Calculated properties

formula	symmetry	functional	result
Mg3RhPt2	P4/mmm	r2SCAN	reflectance (λ = 450 nm) 57 %; reflectance (λ = 550 nm) 66 %; reflectance (λ = 633 nm) 73 %; reflectance (λ = 650 nm) 74 %
CdAt3	C2	r²SCAN+rVV10	ΔHf -0.36 eV atom⁻¹
CaNiCu	Cm	r2SCAN	nickel 3d occupation number per atom 9.1; EF-referenced center of mass of the occupied Ni 3d partial DOS -1.45 eV; copper 3d occupation number per atom 9.8; EF-referenced center of mass of the occupied Cu 3d partial DOS -3.18 eV
RhPdSb	P4/nmm	r2SCAN	width of the energy range where the principal components of Re ε differ in sign 0.00 eV; mean imaginary dielectric constant ε₂ due to interband transitions at wavelengths of 800 to 2500 nm 28
Ca3PaN4	P2/c	r2SCAN	computed band gap 0.00 eV
strontium tellurate	P2/c	r2SCAN	average Bader charge of Sr 1.68 e; average Bader charge of Te 3.37 e; average Bader charge of O -1.26 e
Mg2NiSi2	C2/m	r2SCAN	stiffness coefficient c44 33.9 GPa; stiffness coefficient c55 75.0 GPa; stiffness coefficient c66 32.6 GPa; stiffness coefficient c15 6.8 GPa; stiffness coefficient c25 9.3 GPa; stiffness coefficient c35 -0.7 GPa
Mn3RuN	Pmmm	r2SCAN	magnetic moment 0.00 μB per atom